{"compound": "CoAl6Ge2", "space_group": "#189", "system": "P-62m ordered phase, 50% dissimilar pairs", "method": "DFT (LDA)", "density of states within about 0.4 eV of the Fermi level [states/eV per atom]": 0.268}